Simulation summary

wurtzite InN (space group P63mc), Y on In's site, neutral, 1e20 defects/cm³
functional: HSE06 (partly with r2SCAN force constants) + T-matrix and Boltzmann transport
remark: the same calculation in r2SCAN missed its lab check
300 K lattice thermal conductivity k<sub>⊥c</sub>: 96.3 W m⁻¹ K⁻¹
κ<sub>L</sub> ∥ c at 300 K: 97.6 W m⁻¹ K⁻¹

zinc-blende GeSi (space group F-43m), O replacing Ge, q=-1, 1 unpaired electron, O off its site, interstitial-plus-vacancy-like, ordered cell, phonon–free-carrier scattering off
functional: HSE06 (partly with r2SCAN force constants) + T-matrix and Boltzmann transport
remark: the same calculation in r2SCAN missed its lab check on dopants that give free carriers; leaves out scattering by the defect's spin or reorientation; from a small supercell, whose images affect the defect strongly; the real, disordered material conducts heat much less well
κ<sub>lat</sub>(300 K) at a defect concentration of 1×10¹⁷ cm⁻³: 132 W m⁻¹ K⁻¹
lattice thermal conductivity at 300 K for a defect concentration of 1 × 10¹⁸ cm⁻³: 122 W m⁻¹ K⁻¹
phonon thermal conductivity at 300 K and a defect density of 1 × 10¹⁹ cm⁻³: 83.6 W m⁻¹ K⁻¹
lattice heat conductivity for 1 × 10²⁰ defects per cubic centimetre at 300 K: 33.9 W m⁻¹ K⁻¹